Simulation summary

We ran r2SCAN+rVV10 on InSbSnS in No. 160 and found that its ΔHf is -0.28 eV/atom.
When Mg2Pb3Se3S2 in Imm2 is calculated with r²SCAN, the strong optical absorption onset E_onset at 10 μm⁻¹ is 2.216 eV, the reflectance at 589 nm is 38.01 %, the index of refraction at 589 nm is 4.189, the k at 589 nm is 0.324, the index of refraction at 193 nm is 1.461 and the k at 193 nm is 1.689.